| crystal | system | functional | remark | height of the Si valence band maximum above that of amorphous SiO2 [eV] | conduction band offset (CBO) of amorphous SiO2 relative to Si, positive if the amorphous SiO2 CBM is higher [eV] |
|---|---|---|---|---|---|
| stack of SiO2 on Si(001) under 1.5% biaxial compression | the stack's interface 1 | r²SCAN | one small model of the interface; the same calculation in HSE06 missed its lab check | 2.97 | 2.82 |